Calculated properties

crystal & symmetry & system & theory & remark & result \\
\hline
Sn₂SiGe₃ & Cm, monoclinic & (010) facet, H-terminated 6.3 Å slab & PBEsol+D3(BJ) & - & EA 3.46 eV \\
K₆Si₂O₇ & P2₁/c, monoclinic & N atom occupying an O lattice site (site 3 of 4), 1/14 substitution & r2SCAN+D3(BJ) & doubtful: it includes the strain energy of another functional's geometry & ΔE_sub 5.29 eV \\
alpha-Ga2O3 & R-3c & (0001) surface, 13.5 Å film & DFT (PBEsol) & - & IP 6.93 eV \\
Sb4AsTe4Br & - & neutral Te vacancy (site 2 of 4) in a sheet, 20-atom cell, from the pure elements & DFT (PBEsol) & - & E_form 1.42 eV \\